First-principles data

1. gas-phase oxidative addition Ru(PhEt) + NH3 → RuH(PhEt)(NH2), PhEt: ethylbenzene: ωB97X-D3(BJ) separation between the N and H atoms of the second reactant's reacting bond 1.01 angstrom, Mayer bond order in reactant 2 of the N–H bond involved in the reaction 1.00, q(N) (Hirshfeld, second reactant) -0.33 e
2. gaseous NHCl⁻, singlet, anion of: chlorohydridonitrogen: ωB97X-D3(BJ) N–H separation 1.027 angstrom, N–Cl separation 1.807 angstrom, angle Cl-N-H 98 °
3. transition state of the gas-phase oxidative addition IrCp(CO) + NH3 → IrH(NH2)Cp(CO), singlet path: ωB97X-D3(BJ) N-H distance (breaking bond) 1.40 angstrom, bond order (Mayer) of the N–H bond undergoing cleavage 0.29, Ir-N distance (forming bond) 2.12 angstrom, Mayer bond order of the forming Ir-N bond 0.64, Ir-H distance (forming bond) 1.63 angstrom, Mayer bond order of the forming Ir-H bond 0.65
4. reactant complex of the gas-phase oxidative addition Ru(tmm)(CO)2 + NH3 → RuH(NH2)(tmm)(CO)2, singlet; tmm: trimethylenemethane: ωB97X-D3(BJ) scissile N–H bond distance 1.01 angstrom, MBO(N–H) for the bond broken during the reaction 0.97, Ru–N distance (bond formed in the reaction) 2.21 angstrom, Ru-N Mayer bond order (bond formed by the reaction) 0.36, Ru–H distance (bond formed in the reaction) 2.72 angstrom, Ru-H Mayer bond order (bond formed by the reaction) 0.00
5. gaseous NHBr2⁻, doublet, in loosely held pieces, anion of: dibromoamine: ωB97X-D3(BJ) N–H separation 1.049 angstrom, d$_{min}$(N–Br) 1.826 angstrom
6. the gas-phase oxidative addition Ru(cymene) + NH3 → RuH(cymene)(NH2), cymene: p-cymene: ωB97X-D3(BJ) separation between the N and H atoms of the second reactant's reacting bond 1.01 angstrom, Mayer bond order in reactant 2 of the N–H bond involved in the reaction 1.00, q(N) (Hirshfeld, second reactant) -0.33 e
7. gaseous NH3⁺, doublet, cation of: ammonia: ωB97X-D3(BJ) nitrogen–hydrogen distance (centre to ligand) 1.025 angstrom, H-N-H bond angle 120 °
8. formation of RhH(Me-amd)(NH$_2$)(CO) from Rh(Me-amd)(CO) and NH$_3$ by gas-phase oxidative addition, Me-amd: N,N'-dimethylacetamidinate: ωB97X-D3(BJ) (remark: a species has a lower, rearranged form) r(N···H) in the product (cleaved bond) 2.81 angstrom, N–H Mayer bond order in the product (broken bond) 0.03, Rh-N distance in the product (new bond) 1.95 angstrom, Rh-N Mayer BO (bond formed, product) 0.99, Rh-H distance in the product (new bond) 1.50 angstrom, Rh-H Mayer BO (bond formed, product) 0.94
9. gas-phase oxidative addition MoCp(CO)(NO) + NH3 → MoH(NH2)Cp(CO)(NO): ωB97X-D3(BJ) r(N···H) in the product (cleaved bond) 3.57 angstrom, N–H Mayer bond order in the product (broken bond) 0.00, Mo-N distance in the product (new bond) 2.10 angstrom, Mo-N Mayer BO (bond formed, product) 0.97, Mo-H distance in the product (new bond) 1.69 angstrom, Mo-H Mayer BO (bond formed, product) 0.78